Computed values

stannite Cu2HgSiTe4, +2% uniaxial strain along [100], other dimensions held | PET-MAD-S 1.6 (machine-learned potential) | energy relative to the unstrained cell 2.417 meV/atom | uniaxial stress, positive in tension 1.377 GPa
C5Sn4W (P3m1, trigonal) | DFT-r2SCAN | volume 15.4 Å³/atom
Rh2O3(II)-type iron(III) oxide (Pbcn, orthorhombic), -2.25% biaxial strain in the (100) plane | DFT-r2SCAN | magnetic moment 2.00 μB/atom [experimental value: unstrained Fe2O3 (γ, defect spinel, Fd-3m): saturation moment per atom = 0.5 μB]
GaNi2O6Sb (R3, rhombohedral) | PBEsol+SOC | magnetic moment 0.00 μB/atom
Mn3Nb2Ti (P4/mmm, tetragonal), +3.6% uniaxial strain along [001] | vdW-DF | computed band gap 0.00 eV
LiLuNiPb (F-43m), +1.5% biaxial strain in the (001) plane, other dimensions held | MS-B86bl (remark: doubtful: the gap is so narrow that the bands may be inverted) | hole mass (harmonic mean over directions) 0.211 m_e
Al4CoNi2 (R-3m, rhombohedral) | DFT-HSE06 | density of states within about 0.2 eV of the Fermi level 0.495 states/eV per atom
BeCdMgS4Sn (I-4, tetragonal) | DFT-HSE06 | computed smallest direct gap 2.192 eV | hole mass (harmonic mean over directions) 0.446 m_e
GaLiNaS4Sb (P2/m, monoclinic) | DFT-HSE06 | computed band gap 0.90 eV
CaHfN2 (Imma), C2/m order | PET-OMat-S (machine-learned potential) | energy relative to the R-3m order 155.8 meV/atom
C2Ga2Ta5Ti (Amm2, orthorhombic) | AM05 | density of states within about 0.2 eV of the Fermi level 0.447 states/eV per atom
Co3Cu2Ni (P4mm, tetragonal), +0.5% biaxial strain in the (001) plane | DFT-PBEsol | strain normal to the (001) plane -0.639 %